[HSE03] CsAuNH3 in C2/c, Rb substituting for Cs, 1 in 8: calculated largest energy gap near the Fermi level = 0.870 eV, calculated HOMO-LUMO energy gap ΔEHL = 0.870 eV
[TPSS] In2Al3P5 in No. 119, In(Al)^0 center (site 2 of 2), 30-atom supercell: calculated largest energy gap near the Fermi level = 1.510 eV, calculated HOMO-LUMO energy gap ΔEHL = 1.510 eV
[hybrid DFT (HSE06)] ScBiSb2Se6, V(Sb)^0 center (6-fold site) in a sheet, 20-atom supercell: calculated largest energy gap near the Fermi level = 1.160 eV, calculated HOMO-LUMO energy gap ΔEHL = 0.000 eV
[DFT-LDA] Ge2SiN4 in No. 160, B(Si) center (4-fold site), 1/4 substitution: calculated largest energy gap near the Fermi level = 1.999 eV, calculated HOMO-LUMO energy gap ΔEHL = 0.000 eV